DFT results

| crystal | space group | system | method | result |
|---|---|---|---|---|
| Co₂Ni₃Cu₂(112̄0) surface | R3m | 6.2 Å thick film | GGA-PBE | surface energy γ 2.1 J m⁻² |
| Fe3Ni2 | R-3m | (10-11) surface, 9.9 Å film | GGA-PBEsol | density of states N(E) averaged over approximately E_F ± 0.2 eV 1.206 states/eV per atom; degree of spin polarisation around E_F -73.28 %; largest on-site spin moment 2.822 μB |
| In₄Ga₃As₇ | P1 | In_Ga⁰ defect (site 2 of 2), supercell of 28 atoms | GGA-PBEsol | average outward displacement of the defect's nearest neighbors 0.127 angstrom; maximum displacement of a host atom from its unrelaxed position 0.133 angstrom |
| IrPd₂ | P3̄m1 | - | GGA-PBE | cell length a 2.766 angstrom; c 6.763 angstrom |